Simulation summary

| Compound | Space group | System | Method | Result |
|---|---|---|---|---|
| La4As2O4S5 | P1 | - | r2SCAN+rVV10 | volume per atom 20 Å^3/atom |
| LiPdBe₂ | Fm3̄m, #225 | spin-orbit: if heavy | phonons alone in r2SCAN, at 300 K | resistivity due to electron-phonon scattering at 300 K 10.76 μΩ cm; conduction-electron mean free path at 300 K calculated with r2SCAN plus any correction for spin-orbit interaction 6.6 nm |
| WMoO6 | R3 | - | HSE06 | calculated band gap 3.3 eV |
| TbInF₄ | P3m1, #156 | (0001) surface | r2SCAN | surface formation energy 0.0 J/m2 |
| Be₅Al₁₃C₄N₁₁ | P3m1, #156 | - | r2SCAN+rVV10 | calculated density 3.11 g/cm³; energy relative to competing phases 33 meV atom⁻¹; atomization energy per atom 5.78 eV atom⁻¹ |
| NaTiWCo₂As₃ | P3m1, #156 | (0001) surface, non-spin-polarized | r2SCAN | surface formation energy 0.6 J/m2 |
| tantalum monosulfide (TaS) | P6̄m2, #187 | - | r2SCAN, from the optical spectrum | free-carrier plasma energy 6.95 eV |
| PtAlSi | F4̄3m, #216 | (331) surface | r2SCAN | surface formation energy 1.5 J/m2 |